First-principles data

free-standing (001) slab of monoclinic (P21/c) ZrO$_2$ with 6 cation layers, (2×1) slab cell, clean, 1 Nb-for-Zr and 1 N-for-O substitutions per 54 Å² surface unit cell, dopants in the subsurface cation layer (second from the surface) by r²SCAN on r²SCAN+rVV10 geometries (remark: not checked against measurements) -> Nb dopant solution energy vs. monoclinic NbON taken in and monoclinic ZrO$_2$ expelled 0.328 eV per Nb, doping-induced change in the vacuum level difference (dopant-side surface minus opposite surface) 0.15 eV
free-standing (001) slab of monoclinic (P21/c) HfO$_2$ with 6 cation layers, (2×1) surface supercell, unpassivated, 1 Nb_Hf + 1 N_O per 53 Å², dopants in the top cation layer by LDA on r²SCAN+rVV10 geometries (remark: not checked against measurements) -> Nb dopant solution energy vs. monoclinic NbON taken in and monoclinic HfO$_2$ expelled -0.272 eV per Nb, doping-induced change in the vacuum level difference (dopant-side surface minus opposite surface) -0.01 eV